DFT results

HSE06 run on Sr2In2O5 (I-42m) (remark: doubtful: it includes the strain energy of another functional's geometry) finished: formation enthalpy = -2.06 eV atom⁻¹
PBEsol run on NaScSSe (R3m) finished: formation enthalpy = -1.60 eV atom⁻¹
mBEEF run on AlInBeSe₃S (P1) finished: formation enthalpy = -0.87 eV atom⁻¹
RPA@r²SCAN run on BSeF (Amm2) finished: formation enthalpy = -1.30 eV atom⁻¹
r2SCAN run on PbGe₂Si₅ (R3m) finished: formation enthalpy = 0.17 eV atom⁻¹
LAK run on ordered Mg₀.₅Cd₀.₂₅Hg₀.₂₅Se (I4̄2m) (remark: doubtful: it includes the strain energy of another functional's geometry) finished: formation enthalpy = -0.92 eV atom⁻¹
SCAN+rVV10 run on Ta₂TiN (P4/nmm) finished: formation enthalpy = -0.92 eV atom⁻¹
PBEsol run on Al₃Ir₂Ca (P4/mmm) finished: formation enthalpy = -0.65 eV atom⁻¹
rVV10 run on TaNbGe (I4mm) finished: formation enthalpy = -0.15 eV atom⁻¹
PBEsol run on Cd₄SO₃ (P4̄3m) finished: formation enthalpy = -0.87 eV atom⁻¹
LDA run on ordered Sc₀.₅In₀.₅N (Pmma) finished: formation enthalpy = -1.28 eV atom⁻¹
r2SCAN run on SnZrHfSe₆ (R3) (remark: doubtful: it includes the strain energy of another functional's geometry) finished: formation enthalpy = -1.13 eV atom⁻¹
r2SCAN run on Mo₃TiN₄ (P3̄m1) finished: formation enthalpy = -0.81 eV atom⁻¹
SevenNet-l3i5 (machine-learned potential) run on ScSb₂Se₄Br (C2/m) finished: formation enthalpy = -0.77 eV atom⁻¹
PBEsol run on Zr₆CO₅ (P4/mmm) finished: formation enthalpy = -2.26 eV atom⁻¹
LDA run on ordered AlAs₀.₄Sb₀.₆ (I4̄m2) (remark: doubtful: it includes the strain energy of another functional's geometry) finished: formation enthalpy = -0.24 eV atom⁻¹
r²SCAN+SOC run on SnGa₂Sr₃Si (Imm2) finished: formation enthalpy = -0.64 eV atom⁻¹
r2SCAN run on PdSn₃Ba (I4mm) finished: formation enthalpy = -0.68 eV atom⁻¹
HSE06 run on AuAgPt₂Zr₈ (I4/mmm) finished: formation enthalpy = -0.55 eV atom⁻¹
r²SCAN+rVV10 run on MnCo₃Fe₂ (P4mm) finished: formation enthalpy = 0.03 eV atom⁻¹
LDA run on CrTe2 (Pa-3) (remark: doubtful: it includes the strain energy of another functional's geometry) finished: formation enthalpy = 0.06 eV atom⁻¹
BLYP run on Sc8S5O7 (C2) (remark: doubtful: it includes the strain energy of another functional's geometry) finished: formation enthalpy = -2.92 eV atom⁻¹
r2SCAN run on InPS2Se2 (C2) finished: formation enthalpy = -0.44 eV atom⁻¹
AM05 run on NbVRh2Pt2Zn2 (C222) (remark: doubtful: it includes the strain energy of another functional's geometry) finished: formation enthalpy = -0.50 eV atom⁻¹
r2SCAN run on ordered Cs₀.₅K₀.₅AuF₄ (Imm2) finished: formation enthalpy = -1.94 eV atom⁻¹
PET-OMAD-S (machine-learned potential) run on Cd₂Rb₂SSe₂ (C2/m) finished: formation enthalpy = -0.87 eV atom⁻¹
PBEsol run on Al₃AgSb₂Te₂ (P4̄m2) finished: formation enthalpy = -0.19 eV atom⁻¹
r²SCAN+rVV10 run on In₂GaLaO₆ (R3̄) (remark: doubtful: it includes the strain energy of another functional's geometry) finished: formation enthalpy = -2.37 eV atom⁻¹
SevenNet-0 (machine-learned potential) run on InAu₂O₄ (I4₁/a) finished: formation enthalpy = -0.62 eV atom⁻¹
SOGGA run on ordered Hg₀.₂Zn₀.₈S₀.₂Se₀.₈ (R3m) finished: formation enthalpy = -0.53 eV atom⁻¹
optB88-vdW run on Zn₂RuCa (P4/mmm) finished: formation enthalpy = -0.13 eV atom⁻¹
AM05 run on ZnRuZrSc (F4̄3m) finished: formation enthalpy = -0.41 eV atom⁻¹